Computed values

Crystal; Case; Method; Result
gas-phase protolysis Pt(CH3)2(cod) + CH3CH2OH → Pt(CH3CH2O)(CH3)(cod) + CH4; cod: 1,5-cyclooctadiene; ωB97X-D3(BJ); "newly formed Pt–O bond distance in product 1 1.97 Å; Pt–O Mayer bond order in the first product (new bond) 0.70; Hirshfeld charge of Pt in the first product 0.44 e; d(H–C) of the new bond in the second product 1.10 Å; H–C Mayer bond order in the second product (new bond) 1.00"
gaseous Pt(OH)(Me-amd); name: (N,N'-dimethylacetamidinato)(hydroxo)platinum; ωB97X-D3(BJ); "distance between Pt and O 1.916 Å; length of the shortest bond between central Pt and ligand N 1.990 Å; max. central atom-ligand distance d(Pt-N) 2.034 Å; nitrogen–platinum–nitrogen angle 63 deg; N-Pt-O bond angle (min.) 133 deg; widest N–Pt–O angle 164 deg"
the reactant complex of the gas-phase protolysis Pt(acac)2 + H2O2 → Pt(acac)(OOH) + Hacac; "singlet; Hacac: acetylacetone (enol), acac: acetylacetonate"; ωB97X-D3(BJ); "d(Pt–O) for the bond broken by the reaction 1.99 Å; MBO of the Pt–O bond that breaks in the reaction 1.18; d(H–O) for the bond broken by the reaction 0.98 Å; MBO of the H–O bond that breaks in the reaction 0.96; distance between the Pt and O atoms that become bonded in the reaction 4.08 Å; Mayer bond order for the platinum–oxygen bond established in the course of the reaction 0.00"